Calculated properties

[r2SCAN+D4+SOC] CdMgRbCsP₂ [Pmm2]: energy of mixing from CsRbMg2P2 and CsRbCd2P2 in the P4mm structure = -6.068 meV/atom
[DFT-HSE06] CdMg₃Rb₂Cs₂P₄ [Fmm2] (remark: doubtful: it includes the strain energy of another functional's geometry): energy of mixing from CsRbMg2P2 and CsRbCd2P2 in the P4mm structure = -3.540 meV/atom